DFT results

molybdenum (Im-3m), (100) cleavage through a layer of substitutional Ge on Mo sites, germanium sheet concentration 2.52/nm², equivalent to 1 in every 4 primitive planar cells, neutral supercell, split at an interlayer distance of 1.58 Å by r2SCAN meta-GGA (remark: r2SCAN probably overstates the clean faces' magnetism) -> rigid separation energy (at a rigid opening of 2.2 Å) 5.695 J/m², rigid separation energy (rigidly separated, far apart) 6.673 J/m²
aqueous cleavage of the Si-C bond of SiF3-CH=CH2 (a cluster model of a low-k film, as made or after a plasma) by HF, 3 additional explicit water molecules, 1 M etchant, associative mechanism by PBE0-D3(BJ)/SMD//B3LYP-D4 (remark: this method missed its lab check) -> Gibbs energy of the reactant complex relative to the separated reactants (25 °C) 35.6 kJ/mol, Gibbs energy of the intermediate relative to the separated reactants (adduct, 25 °C) 16.1 kJ/mol, Gibbs energy of the second transition state relative to the separated reactants (Si-C breaks and 2 H transfers, 25 °C) 102.9 kJ/mol, Gibbs energy of the product complex relative to the separated reactants (25 °C) -67.4 kJ/mol
Ir(111) surface step CH₃CH₂I(a) → C₂H₅(a) + I(a) (1.9 MeCp/nm² preadsorbed), slab area 1.61 × 10⁻¹⁴ cm² per cell by harmonic transition-state theory on RPBE//rev-vdW-DF2 (remark: further bonds break past the saddle; the reactant is unbound in this method, so this means little) -> log10 of the forward rate constant in s⁻¹ (200 °C) 7.5, log10 of the forward rate constant in s⁻¹ (300 °C) 8.5, log10 of the forward rate constant in s⁻¹ (400 °C) 9.1
initially bare Al(111), then modified (added Br: 10.9 per nm²), recoil ejection of AlBr2 from the surface, kick along the outward normal to the group AlBr2 as a whole, which has 2 Al-Br bonds to the surface and whose Al lies 2.06 Å below the highest atom, 0.83 nm² cell at 0 K, one trajectory after a recoil of 1.834 eV, the departing fragment being the kicked atoms with any ligands that hung on them, less any that have broken away by r2SCAN molecular dynamics (remark: may be off, as the trajectory didn't conserve energy well) -> rise of the departing fragment (at 39.03 fs) 0.51 Å, rise of the departing fragment (at 89.67 fs) 1.01 Å, rise of the departing fragment (at 179.27 fs) 1.50 Å, rise of the departing fragment (at 522.1 fs) 2.00 Å, rise of the departing fragment (at 1133.74 fs) 2.51 Å, rise of the departing fragment (at 1285.68 fs) 3.00 Å
HfZrO4 (Pc), W on Hf's site next to interstitial H, net spin 1 μB at charge +2 and 2 μB at charge +1, in a metastable form at charge +1 by HSE06 hybrid DFT (remark: the pair isn't bound at some charges; the host also self-traps holes; such energies were too low in their lab check) -> vertical emission energy if radiative (hole capture at charge +1) 2.37 eV, vertical photoionization energy (hole release from charge +2) 4.24 eV
single Ag atom adsorbed on the bare (-111) surface of monoclinic HfO₂ by HSE06+D3(BJ)//r2SCAN+rVV10 (remark: the same calculation in r2SCAN+rVV10 missed its lab check on metal adatoms) -> adsorption energy from the free atom (negative if bound) -0.812 eV
a-Ta₂O₅ (4.7 OH/nm²), Cl atom (in Cl3Ta; bonded to Ta; accepting an H bond from O; one of 3 alike) of the adsorbed product of the step O-H* + O-TaCl4* → (O)2TaCl3* + HCl (earlier: TaCl5 binds at O-H and loses Cl as HCl), adsorbed at an areal density of 0.79/nm² by PBEsol ΔSCF on r2SCAN+rVV10 geometries (remark: not checked against measurements; one small patch, and a learned potential made the glass; the surface is metastable, as it has a lower form; the product may have lower forms) -> core-level Cl 2p3/2 binding-energy shift (relative to Cl bonded to Ta in gaseous TaCl5, a mean over 5 such atoms) -3.36 eV
Mo(PF3) adsorbed on Si-terminated Mo5Si3(110) by rev-vdW-DF2 (remark: a ligand is bound by another atom than usual) -> net Bader charge on the adsorbate -0.20 e, work function change on adsorption (one adsorbate per 1.01 nm²) -0.11 eV, highest harmonic wavenumber of the adsorbate 795 cm-1